According to r2SCAN+rVV10, TaOBr3 [P42/mnm] has a formation energy of -1.65 eV/atom.
At the DFT-r2SCAN level, Be$_{18}$Co$_{2}$Fe$_{2}$Mo [Fd$\bar{3}$m] shows a formation energy of -0.13 eV/atom.
At the DFT-r2SCAN level, NaCa2N6 [I4/mmm] shows a formation energy of -0.43 eV/atom.
At the BEEF-vdW level, Cu$_{2}$SiO$_{4}$ [I4$_{1}$/a] shows a formation energy of -1.36 eV/atom.
At the DFT-r2SCAN level, Co$_{2}$Cu$_{4}$K$_{3}$S$_{6}$ [C2/m] shows a formation energy of -0.74 eV/atom.
According to DFT-r2SCAN, Sn$_{4}$PdK [I4/mcm] has a formation energy of -0.24 eV/atom.
At the DFT-r2SCAN level, CdSr$_{3}$O$_{4}$ [Pm$\bar{3}$m] shows a formation energy of -2.51 eV/atom.
According to DFT-r2SCAN, NbYO$_{4}$ [I4$_{1}$/amd] has a formation energy of -3.34 eV/atom.
At the DFT-r2SCAN level, CaLaSn [P63/mmc] shows a formation energy of -0.71 eV/atom.
According to r2SCAN+D4, (C$_{12}$H$_{8}$Cl)Cl [P$\bar{1}$] has a formation energy of 0.05 eV/atom.
According to DFT-r2SCAN, BiZrSr [I4/mmm] (spin-paired calculation) has a formation energy of -0.63 eV/atom.
At the DFT-PBE level, LuOs2Si [R-3m] shows a formation energy of -0.43 eV/atom.